Simulation summary

Q: What does hybrid DFT (HSE06) give for substitutional Ce in diamond (carbon)?
A: The d_NN(Ce–C) at q = +2 is 1.84 Å, the displacement of Ce from the lattice site in charge state +2 is 0.34 Å, the d_NN(Ce–C) at q = +1 is 1.89 Å, the displacement of Ce from the lattice site in charge state +1 is 0.24 Å, the d_NN(Ce–C) at q = 0 is 1.97 Å and the displacement of Ce from the lattice site in charge state 0 is 0.05 Å.

Q: What does DFT (r2SCAN) give for the 12 non-hydroxyl O atoms (those within 4 Å of the defect) at interstitial H (charge -1; as a hydroxyl; nearest metals Zn at 2.4 Å, Ga at 2.7 Å, In at 2.8 Å, In at 2.9 Å and Zn at 3.3 Å) in amorphous InGaZnO4 (remark: not checked against measurements; a learned potential made the glass; metals trap two of the electrons, and in HSE06 such forms are almost never as stable as charge +1; includes a lasting rearrangement of the glass; without the cell's charged background, about 0.2 eV higher per unit of positive charge)?
A: The mean initial-state ΔE_B(O 1s) relative to the same atoms with no defect is 0.06 eV.